Q: What does PBEsol give for CaIrO3-type MgSiO3 (ε_[100] = -1.2%, uniaxial) (remark: doubtful)?
A: The directionally averaged hole effective mass (harmonic mean) is 1.159 m_e.

Q: What does PBEsol+D3 give for C2H4Bi4 (Cc) (remark: doubtful)?
A: The directionally averaged hole effective mass (harmonic mean) is 0.350 m_e.

Q: What does mTASK give for GaAlS2Se (Cmc21) (biaxially strained by -1.6% in the (010) plane)?
A: The directionally averaged hole effective mass (harmonic mean) is 1.562 m_e.

Task: estimate the r²SCAN+D3(BJ) result for Al4P3As (R3m).
Answer: directionally averaged hole effective mass (harmonic mean) 0.362 m_e

Q: What does PBEsol give for Sc4TeSe5 (C2) (uniaxially strained by +3.6% along [100], zero transverse strain)?
A: The directionally averaged hole effective mass (harmonic mean) is 0.314 m_e, the E_strain is 9.025 meV/atom and the σ (uniaxial, tension positive) is 3.299 GPa.

Task: estimate the PBEsol result for Cs6OSe2 (P-3m1) (under 1.5 GPa pressure) (remark: doubtful).
Answer: directionally averaged hole effective mass (harmonic mean) 1.178 m_e

Q: What does rev-vdW-DF2 give for PdS2Br6 (P-1) (remark: doubtful)?
A: The directionally averaged hole effective mass (harmonic mean) is 1.290 m_e.

Q: What does r²SCAN-L give for RbTlCu2H4 (rubidium thallium copper hydride) (F-43m) (constrained to the RbKCu2H4 lattice)?
A: The directionally averaged hole effective mass (harmonic mean) is 0.455 m_e.

Task: estimate the PBEsol result for Mn2GeSe4 (I-42m) (remark: doubtful).
Answer: directionally averaged hole effective mass (harmonic mean) 1.301 m_e

Q: What does HSE06 give for BiPbAsSe5 (P-1) (remark: doubtful)?
A: The directionally averaged hole effective mass (harmonic mean) is 0.715 m_e.

Q: What does mTASK give for ScSeTe (P-1)?
A: The directionally averaged hole effective mass (harmonic mean) is 0.229 m_e.

Task: estimate the r²SCAN result for Li2MgCdP2 (lithium magnesium cadmium phosphide) (P-4m2).
Answer: directionally averaged hole effective mass (harmonic mean) 0.324 m_e, arithmetic mean of the Voigt and Reuss shear moduli 43.06 GPa, Young's modulus E in the Hill approximation 103.6 GPa, elastic tensor component C11 117.3 GPa and elastic tensor component C12 27.60 GPa

Task: estimate the rSCAN result for HfSn3S7Se (R3m) (remark: doubtful).
Answer: directionally averaged hole effective mass (harmonic mean) 1.171 m_e

Q: What does rev-vdW-DF2 give for MnGeO2 (Cmc21) (remark: doubtful)?
A: The directionally averaged hole effective mass (harmonic mean) is 1.690 m_e.

Task: estimate the r²SCAN result for HgCdTl4Si2Se8 (P-42m).
Answer: directionally averaged hole effective mass (harmonic mean) 0.755 m_e and median photon energy of the optical transitions 4.622 eV

Q: What does r²SCAN give for La2ScInO6 (P21/c) (at 3 GPa) (remark: doubtful)?
A: The directionally averaged hole effective mass (harmonic mean) is 1.312 m_e.

Q: What does PBEsol give for Pb4SSe2Te (C2/m) (remark: doubtful)?
A: The directionally averaged hole effective mass (harmonic mean) is 0.110 m_e.

Q: What does PBEsol give for In2O3 (indium oxide) (C2/m) (under 5 GPa pressure)?
A: The directionally averaged hole effective mass (harmonic mean) is 1.175 m_e.

Task: estimate the GLLB-SC result for Ga2TeSe2 (P1) (-2.4% biaxial strain in the (001) plane).
Answer: directionally averaged hole effective mass (harmonic mean) 0.331 m_e

Task: estimate the r²SCAN result for corundum-type In2S3 (uniaxially strained by +1% along [11-20], zero transverse strain).
Answer: directionally averaged hole effective mass (harmonic mean) 0.717 m_e, E_strain 0.869 meV/atom and σ (uniaxial, tension positive) 1.293 GPa

Task: estimate the SCAN result for TlInF6 (thallium indium fluoride) (R-3) (remark: doubtful).
Answer: directionally averaged hole effective mass (harmonic mean) 2.096 m_e

Q: What does LDA give for ZrMo2O8 (zirconium molybdenum oxide) (P-3m1) (under 6 GPa pressure) (remark: doubtful)?
A: The directionally averaged hole effective mass (harmonic mean) is 3.289 m_e.

Q: What does MS2 give for PdSeBr (C2/m)?
A: The directionally averaged hole effective mass (harmonic mean) is 1.556 m_e.

Q: What does LDA give for RbTlAu2I4 (rubidium thallium gold iodide) (I222)?
A: The directionally averaged hole effective mass (harmonic mean) is 2.706 m_e.

Task: estimate the rVV10 result for C6H6F8O6 (C2/c) (under 4 GPa pressure).
Answer: directionally averaged hole effective mass (harmonic mean) 2.077 m_e

Task: estimate the rVV10 result for C4H10S (P1).
Answer: directionally averaged hole effective mass (harmonic mean) 4.045 m_e

Q: What does LDA give for Ba2I3Br (P-3m1)?
A: The directionally averaged hole effective mass (harmonic mean) is 0.613 m_e.

Q: What does PBEsol give for TaK3SeTe3 (R3m) (uniaxially strained by +1% along [0001], zero transverse strain)?
A: The directionally averaged hole effective mass (harmonic mean) is 0.648 m_e, the E_strain is 0.258 meV/atom and the σ (uniaxial, tension positive) is 0.252 GPa.

Q: What does LDA give for C2F6Hg2O6S2 (P-1) (remark: doubtful)?
A: The directionally averaged hole effective mass (harmonic mean) is 4.171 m_e.

Task: estimate the PBEsol result for MgInBr3 (magnesium indium bromide) (Pnma).
Answer: directionally averaged hole effective mass (harmonic mean) 0.807 m_e

Task: estimate the r²SCAN result for YMoN3 (yttrium molybdenum nitride) (Ama2).
Answer: directionally averaged hole effective mass (harmonic mean) 0.826 m_e and median photon energy of the optical transitions 5.178 eV

Q: What does WC give for CdLi2SiS2Te2 (C2)?
A: The directionally averaged hole effective mass (harmonic mean) is 1.132 m_e.